Calculations on InGa₂Al₂As₅ (Imm2) with DFT-PBE yield a lattice constant a of 4.115 Å, a lattice constant b of 4.119 Å and a lattice constant c of 29.20 Å.

Calculations on hcp Al (P6₃/mmc) with DFT-PBEsol yield a lattice constant a of 2.841 Å and a lattice constant c of 4.672 Å.